Computed values

| compound | system | method | remark | QCC C_Q for In-115 [MHz] | electric-field-gradient (EFG) asymmetry η |
|---|---|---|---|---|---|
| InGaZnO4 (amorphous, quench rate = 270 K/ps) | In atom (bonded to 6 O at 2.11 to 2.39 Å), defect-free, melt-quenched sample 3 | r2SCAN | such values missed their lab check, which had only other elements; a learned potential made the glass | -227 | 0.79 |